First-principles data

When Hf4VCr2N7 (C2/m) is calculated with PBEsol, the mean distance from the Hf site to its 6 nearest neighbours is 2.197 Å.

When Hf4S5Se3 (Cm) is calculated with PBEsol, the mean distance from the Hf site to its 6 nearest neighbours is 2.577 Å.

When HfSSe (#10) is calculated with PBE+D3(BJ), the mean distance from the Hf site to its 6 nearest neighbours is 2.605 Å.

When Hf2TiN3 (#10) is calculated with PBE, the mean distance from the Hf site to its 6 nearest neighbours is 2.234 Å.

When KBaHfNbO6 (F-43m) is calculated with PBEsol (remark: doubtful), the mean distance from the Hf site to its 6 nearest neighbours is 2.077 Å.

When MgZnHfSe4 (#12) is calculated with PBE, the mean distance from the Hf site to its 6 nearest neighbours is 2.705 Å.

We ran PBE on Ta4NbHfC4 (#12) and found that its mean distance from the Hf site to its 6 nearest neighbours is 2.294 Å.

When Ba4HfSnO8 (#12) is calculated with LDA, the mean distance from the Hf site to its 6 nearest neighbours is 2.060 Å.